First-principles data

crystal & method & remark & ΔH of reaction at 298 K [kJ mol⁻¹] \\
\hline
gas-phase oxidative addition TaHCp2 + NH3 → TaH2(NH2)Cp2 & r2SCAN-D4//ωB97X-D3(BJ) & the same calculation in ωB97M-V missed its lab check on transition metals' reaction enthalpies; strong spin-orbit coupling is left out & -89.5 \\
Br + Si(CH$_3$)$_4$ → HBr + Si(CH$_2$)(CH$_3$)$_3$ (abstraction, gas phase) & PW6B95-D3(BJ)//ωB97X-D3(BJ) & - & 60.3 \\